C16H24CaN6O10S4 in P-1 | r²SCAN+rVV10 | calculated band gap E_g: 2.83 eV
La4Sn3 in I-43d | r2SCAN | calculated E_g^SOC: 0.00 eV
CsAg2F6 in R-3 | r2SCAN | energy above the hull (EAH): 9 meV per atom | E_coh: 3.02 eV atom⁻¹ | density: 4.75 g/cc
NiIr2Cu in C2/m | r2SCAN | total DOS at the Fermi energy calculated with SOC: 1.03 per eV per atom | cohesion energy calculated with SO coupling: 5.27 eV atom⁻¹